crystal; space group; theory; compression modulus [GPa]
Al4Ni2PtCo; I4mm; PET-OMat-S (machine-learned potential); 163